Computed values

Q: What does PBEsol give for CoCu2Ni (I-4m2)?
A: The D(E) averaged from about 0.2 eV below to about 0.2 eV above EF is 1.244 states/eV per atom, the mean carrier speed at the Fermi energy is 2.131 10⁵ m/s, the near-EF spin polarization is -72.23 %, the largest atomic spin magnetic moment is 1.522 μB, the unscreened plasma energy averaged over polarisation directions is 5.818 eV and the free-carrier plasma energy in the ab plane is 5.843 eV.

Q: What does r2SCAN+rVV10 give for hexagonal NiSe?
A: The D(E) averaged from about 0.2 eV below to about 0.2 eV above EF is 0.606 states/eV per atom and the mean carrier speed at the Fermi energy is 4.368 10⁵ m/s.

Task: estimate the LDA result for AsB3GaN3 (Pmm2) (remark: doubtful: the k-mesh, or the interpolation on it, may be too coarse).
Answer: D(E) averaged from about 0.2 eV below to about 0.2 eV above EF 0.049 states/eV per atom

Task: estimate the PBE result for PtSi (I-4m2) (on the lattice of SiSn).
Answer: D(E) averaged from about 0.2 eV below to about 0.2 eV above EF 0.646 states/eV per atom and mean carrier speed at the Fermi energy 6.004 10⁵ m/s

Task: estimate the r2SCAN result for BiSbO2Te2 (Cmmm) (at 1.5 GPa).
Answer: D(E) averaged from about 0.2 eV below to about 0.2 eV above EF 0.317 states/eV per atom

Q: What does PBEsol give for Al2Cu (P-3m1) (+1.2% biaxial strain in the (0001) plane)?
A: The D(E) averaged from about 0.2 eV below to about 0.2 eV above EF is 0.241 states/eV per atom and the mean carrier speed at the Fermi energy is 10.14 10⁵ m/s.

Task: estimate the PBE+D3(BJ) result for AuBr4In (P3m1).
Answer: D(E) averaged from about 0.2 eV below to about 0.2 eV above EF 1.122 states/eV per atom

Task: estimate the LDA result for Au2PbPAs (Amm2) (on the lattice of Au2PbPSb).
Answer: D(E) averaged from about 0.2 eV below to about 0.2 eV above EF 0.449 states/eV per atom